compound  case  functional  remark  result
amorphous indium gallium oxide with an atomic In:Ga ratio of 3:1  O atom (neighbours In at 2.12 Å (which has 5 O), In at 2.21 Å (5 O), In at 2.21 Å (6 O), In at 2.23 Å (6 O); 2.67 Å from the defect) at an O vacancy (charge 0; the missing O was bonded to 4 In; nearest metals In at 1.8 Å, In at 2.0 Å, In at 2.4 Å, In at 2.6 Å and In at 3.3 Å), 1 eV broadening, energy scale calibrated to ZnO's measured peak  LAK with a full core hole on r2SCAN geometries  not checked against measurements; a learned potential made the glass; it may ionize in a larger cell  peak cross-section of the O K-edge absorption (1st of 2 peaks) 1.07 Mb; peak cross-section of the O K-edge absorption (2nd of 2 peaks) 0.83 Mb
amorphous Ga-Zn oxide (Ga:Zn = 1:5)  O atom (neighbours Ga at 1.85 Å (which has 4 O), Zn at 1.91 Å (4 O), Zn at 1.98 Å (4 O), Zn at 2.40 Å (4 O)), defect-free, quenched sample 5, 1 eV broadening, energy scale calibrated to ZnO's measured peak  LAK with a full core hole on r2SCAN geometries  not checked against measurements; a learned potential made the glass  peak cross-section of the O K-edge absorption (1st of 4 peaks) 1.16 Mb; peak cross-section of the O K-edge absorption (2nd of 4 peaks) 0.73 Mb; peak cross-section of the O K-edge absorption (3rd of 4 peaks) 0.52 Mb; peak cross-section of the O K-edge absorption (4th of 4 peaks) 0.41 Mb
amorphous gallium zinc oxide with an atomic Ga:Zn ratio of 5:1  O atom (neighbours Ga at 1.84 Å (which has 4 O), Ga at 1.87 Å (4 O), Ga at 1.88 Å (5 O); 1.93 Å from the defect) at an O vacancy (charge +2; the missing O was bonded to 3 Ga; nearest metals Ga at 2.0 Å, Ga at 2.1 Å, Ga at 2.7 Å, Ga at 2.9 Å and Ga at 3.3 Å), 1 eV broadening, energy scale calibrated to ZnO's measured peak  r2SCAN with a full core hole  not checked against measurements; a learned potential made the glass; includes a lasting rearrangement of the glass  peak cross-section of the O K-edge absorption (1st of 3 peaks) 1.05 Mb; peak cross-section of the O K-edge absorption (2nd of 3 peaks) 1.19 Mb; peak cross-section of the O K-edge absorption (3rd of 3 peaks) 0.35 Mb
amorphous indium zinc oxide with an atomic In:Zn ratio of 1:3  O atom (neighbours Zn at 2.06 Å (which has 3 O), In at 2.12 Å (5 O), In at 2.17 Å (5 O), In at 2.33 Å (6 O); 2.72 Å from the defect) at an O vacancy (charge 0; the missing O was bonded to 1 In and 3 Zn; nearest metals Zn at 1.6 Å, Zn at 1.8 Å, Zn at 1.8 Å, In at 2.6 Å and Zn at 3.1 Å), 1 eV broadening, energy scale calibrated to ZnO's measured peak  LAK with a full core hole on r2SCAN geometries  not checked against measurements; a learned potential made the glass  peak cross-section of the O K-edge absorption (1st of 3 peaks) 1.14 Mb; peak cross-section of the O K-edge absorption (2nd of 3 peaks) 0.52 Mb; peak cross-section of the O K-edge absorption (3rd of 3 peaks) 0.64 Mb
low-density amorphous InGaZnO4 (5.53 g/cm³)  O atom (neighbours Ga at 1.88 Å (which has 4 O), In at 2.01 Å (4 O), Zn at 2.05 Å (4 O)), defect-free, quenched sample 7, 1 eV broadening, energy scale calibrated to ZnO's measured peak  LAK with a full core hole on r2SCAN geometries  not checked against measurements; a learned potential made the glass  peak cross-section of the O K-edge absorption (1st of 5 peaks) 0.35 Mb; peak cross-section of the O K-edge absorption (2nd of 5 peaks) 0.85 Mb; peak cross-section of the O K-edge absorption (3rd of 5 peaks) 0.93 Mb; peak cross-section of the O K-edge absorption (4th of 5 peaks) 0.48 Mb; peak cross-section of the O K-edge absorption (5th of 5 peaks) 0.37 Mb
Ga2O3 in the amorphous state  O atom (neighbours Ga at 1.86 Å (which has 4 O), Ga at 1.87 Å (4 O), Ga at 1.92 Å (4 O); 2.07 Å from the defect) at an O vacancy (charge +2; the missing O was bonded to 3 Ga; nearest metals Ga at 2.1 Å, Ga at 2.2 Å, Ga at 3.0 Å, Ga at 3.1 Å and Ga at 3.3 Å), 1 eV broadening, energy scale calibrated to ZnO's measured peak  r2SCAN with half a core hole  not checked against measurements; a learned potential made the glass  peak cross-section of the O K-edge absorption (1st of 3 peaks) 1.06 Mb; peak cross-section of the O K-edge absorption (2nd of 3 peaks) 1.15 Mb; peak cross-section of the O K-edge absorption (3rd of 3 peaks) 0.91 Mb
a-In–Ga–Zn–O with cation ratio In:Ga:Zn = 2:1:3  O atom (neighbours Zn at 1.90 Å (which has 4 O), Zn at 1.98 Å (4 O), Zn at 2.00 Å (4 O), Ga at 2.11 Å (5 O)), defect-free, quenched sample 3, 1 eV broadening, energy scale calibrated to ZnO's measured peak  LAK with a full core hole on r2SCAN geometries  not checked against measurements; a learned potential made the glass  peak cross-section of the O K-edge absorption (1st of 3 peaks) 0.88 Mb; peak cross-section of the O K-edge absorption (2nd of 3 peaks) 0.85 Mb; peak cross-section of the O K-edge absorption (3rd of 3 peaks) 0.45 Mb
amorphous In-Ga oxide (In:Ga = 1:1)  O atom (neighbours Ga at 1.84 Å (which has 4 O), In at 2.07 Å (5 O), In at 2.24 Å (6 O)), defect-free, quenched sample 6, 1 eV broadening, energy scale calibrated to ZnO's measured peak  r2SCAN with a full core hole  not checked against measurements; a learned potential made the glass  peak cross-section of the O K-edge absorption (1st of 4 peaks) 1.05 Mb; peak cross-section of the O K-edge absorption (2nd of 4 peaks) 1.02 Mb; peak cross-section of the O K-edge absorption (3rd of 4 peaks) 0.86 Mb; peak cross-section of the O K-edge absorption (4th of 4 peaks) 0.40 Mb
a-In–Ga–Zn–O with cation ratio In:Ga:Zn = 2:1:2  O atom (of a hydroxyl; neighbours Ga at 2.00 Å (which has 5 O), In at 2.13 Å (5 O), In at 2.47 Å (5 O); H at 1.000 Å; 1.0 Å from the defect) at interstitial H (charge +1; as a hydroxyl; nearest metals Zn at 2.5 Å, Ga at 2.5 Å, Zn at 2.5 Å, In at 2.7 Å and In at 2.7 Å), 1 eV broadening, energy scale calibrated to ZnO's measured peak  r2SCAN with half a core hole  not checked against measurements; a learned potential made the glass; includes a lasting rearrangement of the glass  peak cross-section of the O K-edge absorption (1st of 2 peaks) 0.65 Mb; peak cross-section of the O K-edge absorption (2nd of 2 peaks) 1.50 Mb
amorphous In-Ga oxide (In:Ga = 2:1)  O atom (neighbours Ga at 1.86 Å (which has 4 O), Ga at 1.90 Å (5 O), In at 2.28 Å (6 O), In at 2.45 Å (6 O)), defect-free, quenched sample 2, 1 eV broadening, energy scale calibrated to ZnO's measured peak  r2SCAN with a full core hole  not checked against measurements; a learned potential made the glass  peak cross-section of the O K-edge absorption (1st of 2 peaks) 1.23 Mb; peak cross-section of the O K-edge absorption (2nd of 2 peaks) 0.98 Mb
amorphous Ga-Zn oxide (Ga:Zn = 1:2)  O atom (neighbours Ga at 1.84 Å (which has 4 O), Zn at 1.87 Å (4 O), Zn at 1.99 Å (4 O); 2.63 Å from the defect) at an O vacancy (charge +2; the missing O was bonded to 1 Ga and 2 Zn; nearest metals Zn at 2.1 Å, Ga at 2.5 Å, Zn at 2.5 Å, Ga at 2.6 Å and Ga at 3.7 Å), 1 eV broadening, energy scale calibrated to ZnO's measured peak  r2SCAN with a full core hole  not checked against measurements; a learned potential made the glass  peak cross-section of the O K-edge absorption (1st of 3 peaks) 1.15 Mb; peak cross-section of the O K-edge absorption (2nd of 3 peaks) 0.91 Mb; peak cross-section of the O K-edge absorption (3rd of 3 peaks) 0.47 Mb
a-In–Ga–Zn–O with cation ratio In:Ga:Zn = 1:4:1  O atom (neighbours Ga at 1.79 Å (which has 4 O), Zn at 1.93 Å (4 O), Zn at 1.95 Å (5 O)), defect-free, quenched sample 7, 1 eV broadening, energy scale calibrated to ZnO's measured peak  r2SCAN with a full core hole  not checked against measurements; a learned potential made the glass  peak cross-section of the O K-edge absorption (1st of 4 peaks) 0.94 Mb; peak cross-section of the O K-edge absorption (2nd of 4 peaks) 0.90 Mb; peak cross-section of the O K-edge absorption (3rd of 4 peaks) 0.50 Mb; peak cross-section of the O K-edge absorption (4th of 4 peaks) 0.43 Mb
a-In–Ga–Zn–O with cation ratio In:Ga:Zn = 4:1:1  O atom (neighbours In at 2.09 Å (which has 5 O), In at 2.10 Å (5 O), In at 2.13 Å (5 O), In at 2.26 Å (5 O); 2.72 Å from the defect) at an O vacancy (charge 0; the missing O was bonded to 3 In and 2 Zn; nearest metals In at 1.5 Å, In at 2.3 Å, In at 2.4 Å, Zn at 2.4 Å and Zn at 2.5 Å), 1 eV broadening, energy scale calibrated to ZnO's measured peak  LAK with a full core hole on r2SCAN geometries  not checked against measurements; a learned potential made the glass  peak cross-section of the O K-edge absorption (1st of 3 peaks) 1.06 Mb; peak cross-section of the O K-edge absorption (2nd of 3 peaks) 0.85 Mb; peak cross-section of the O K-edge absorption (3rd of 3 peaks) 0.35 Mb
amorphous indium zinc oxide with an atomic In:Zn ratio of 1:2  O atom (neighbours Zn at 1.93 Å (which has 4 O), Zn at 1.97 Å (4 O), Zn at 1.97 Å (4 O), In at 2.20 Å (5 O); 2.74 Å from the defect) at an O vacancy (charge 0; the missing O was bonded to 2 In and 2 Zn; nearest metals Zn at 1.7 Å, In at 2.1 Å, In at 2.1 Å, Zn at 2.7 Å and Zn at 3.3 Å), 1 eV broadening, energy scale calibrated to ZnO's measured peak  LAK with a full core hole on r2SCAN geometries  not checked against measurements; a learned potential made the glass; it may ionize in a larger cell  peak cross-section of the O K-edge absorption (1st of 3 peaks) 0.84 Mb; peak cross-section of the O K-edge absorption (2nd of 3 peaks) 0.38 Mb; peak cross-section of the O K-edge absorption (3rd of 3 peaks) 0.39 Mb
amorphous indium gallium oxide with an atomic In:Ga ratio of 1:2  O atom (neighbours Ga at 1.81 Å (which has 4 O), Ga at 1.87 Å (6 O), Ga at 1.93 Å (5 O)), defect-free, quenched sample 2, 1 eV broadening, energy scale calibrated to ZnO's measured peak  LAK with a full core hole on r2SCAN geometries  not checked against measurements; a learned potential made the glass  peak cross-section of the O K-edge absorption (1st of 2 peaks) 1.10 Mb; peak cross-section of the O K-edge absorption (2nd of 2 peaks) 0.53 Mb
amorphous gallium zinc oxide with an atomic Ga:Zn ratio of 1:1  O atom (neighbours Ga at 1.84 Å (which has 4 O), Ga at 1.85 Å (4 O), Ga at 2.01 Å (5 O)), defect-free, quenched sample 2, 1 eV broadening, energy scale calibrated to ZnO's measured peak  r2SCAN with a full core hole  not checked against measurements; a learned potential made the glass  peak cross-section of the O K-edge absorption (the only peak) 1.41 Mb
a-In–Ga–Zn–O with cation ratio In:Ga:Zn = 2:3:1  O atom (neighbours Ga at 1.90 Å (which has 5 O), Ga at 2.01 Å (5 O), In at 2.17 Å (6 O), Ga at 2.19 Å (5 O); 2.4 Å from the defect) at an O vacancy (charge +2; the missing O was bonded to 1 In and 2 Ga; nearest metals In at 2.1 Å, Ga at 2.3 Å, Ga at 2.5 Å, Ga at 2.6 Å and Ga at 3.5 Å), 1 eV broadening, energy scale calibrated to ZnO's measured peak  r2SCAN with a full core hole  not checked against measurements; a learned potential made the glass  peak cross-section of the O K-edge absorption (1st of 2 peaks) 1.37 Mb; peak cross-section of the O K-edge absorption (2nd of 2 peaks) 0.89 Mb
amorphous indium gallium oxide with an atomic In:Ga ratio of 1:5  O atom (neighbours Ga at 1.80 Å (which has 4 O), Ga at 1.90 Å (5 O), In at 2.18 Å (6 O)), defect-free, quenched sample 4, 1 eV broadening, energy scale calibrated to ZnO's measured peak  LAK with a full core hole on r2SCAN geometries  not checked against measurements; a learned potential made the glass  peak cross-section of the O K-edge absorption (1st of 3 peaks) 1.39 Mb; peak cross-section of the O K-edge absorption (2nd of 3 peaks) 0.53 Mb; peak cross-section of the O K-edge absorption (3rd of 3 peaks) 0.46 Mb
amorphous Ga-Zn oxide (Ga:Zn = 2:1)  O atom (of a hydroxyl; neighbours Ga at 1.84 Å (which has 4 O), Ga at 1.93 Å (5 O); H at 1.008 Å; 1.01 Å from the defect) at interstitial H (charge +1; as a hydroxyl; nearest metals Ga at 2.3 Å, Ga at 2.5 Å, Ga at 2.5 Å, Ga at 2.7 Å and Zn at 2.8 Å), 1 eV broadening, energy scale calibrated to ZnO's measured peak  r2SCAN with a full core hole  not checked against measurements; a learned potential made the glass; includes a lasting rearrangement of the glass  peak cross-section of the O K-edge absorption (1st of 2 peaks) 0.84 Mb; peak cross-section of the O K-edge absorption (2nd of 2 peaks) 1.28 Mb
amorphous indium zinc oxide with an atomic In:Zn ratio of 1:5  O atom (neighbours Zn at 1.89 Å (which has 4 O), Zn at 1.92 Å (4 O), Zn at 1.96 Å (4 O), Zn at 2.04 Å (5 O); 3.36 Å from the defect) at an O vacancy (charge +2; the missing O was bonded to 4 Zn; nearest metals Zn at 1.7 Å, Zn at 2.1 Å, Zn at 2.9 Å, Zn at 2.9 Å and Zn at 3.0 Å), 1 eV broadening, energy scale calibrated to ZnO's measured peak  r2SCAN with a full core hole  not checked against measurements; a learned potential made the glass  peak cross-section of the O K-edge absorption (1st of 2 peaks) 0.97 Mb; peak cross-section of the O K-edge absorption (2nd of 2 peaks) 0.64 Mb
a-In–Ga–Zn–O with cation ratio In:Ga:Zn = 2:1:1  O atom (neighbours In at 2.08 Å (which has 6 O), In at 2.09 Å (6 O), In at 2.16 Å (6 O)), defect-free, quenched sample 8, 1 eV broadening, energy scale calibrated to ZnO's measured peak  LAK with a full core hole on r2SCAN geometries  not checked against measurements; a learned potential made the glass  peak cross-section of the O K-edge absorption (1st of 2 peaks) 1.01 Mb; peak cross-section of the O K-edge absorption (2nd of 2 peaks) 0.76 Mb
a-In–Ga–Zn–O with cation ratio In:Ga:Zn = 2:2:1  O atom (neighbours Ga at 1.89 Å (which has 5 O), Zn at 2.01 Å (5 O), In at 2.07 Å (6 O), In at 2.15 Å (6 O)), defect-free, quenched sample 5, 1 eV broadening, energy scale calibrated to ZnO's measured peak  LAK with a full core hole on r2SCAN geometries  not checked against measurements; a learned potential made the glass  peak cross-section of the O K-edge absorption (1st of 3 peaks) 1.23 Mb; peak cross-section of the O K-edge absorption (2nd of 3 peaks) 0.62 Mb; peak cross-section of the O K-edge absorption (3rd of 3 peaks) 0.67 Mb
a-In–Ga–Zn–O with cation ratio In:Ga:Zn = 1:2:1  O atom (neighbours Ga at 1.87 Å (which has 4 O), Zn at 1.92 Å (4 O), Zn at 1.97 Å (4 O), Zn at 2.06 Å (4 O)), defect-free, quenched sample 7, 1 eV broadening, energy scale calibrated to ZnO's measured peak  LAK with a full core hole on r2SCAN geometries  not checked against measurements; a learned potential made the glass  peak cross-section of the O K-edge absorption (the only peak) 1.27 Mb